Computed values

Compound; Space group; Case; Functional; Remark; Electron affinity [eV]
hexagonal InAlO₃; #194; (10-10) slab, 11.3 Å thick film; DFT (PBE); -; 4.32
tetragonal PbMgO₂; #99; sheet, 1 layer thick; r2SCAN+rVV10; doubtful; 1.80
InBAs2; R3m; (11-20) surface, 7.6 Å film; DFT (PBEsol); -; 4.35
monoclinic CdCaBr₄; #10; sheet, 3 layers thick; PBE+D3(BJ); -; 4.16